Calculated properties

- BN (Amm2, No. 38): a learned potential, quasi-harmonic to first order, on a structure that the potential relaxed and DFT didn't coefficient of linear thermal expansion parallel to c at room temperature (machine learning force field) 2.4 ×10⁻⁶ K⁻¹ [experimental value: BN (h-BN, P63/mmc): linear thermal expansion coefficient 40.5 10⁻⁶/K (along c, 298 K)]